[DFT (PBEsol)] monoclinic ordered Ba₀.₅Sr₀.₅Mg₂Ti₂O₇ (space group Cm): E_mix (ref. SrMg₂Ti₂O₇ and BaMg₂Ti₂O₇, both Cm) = 0.881 meV atom⁻¹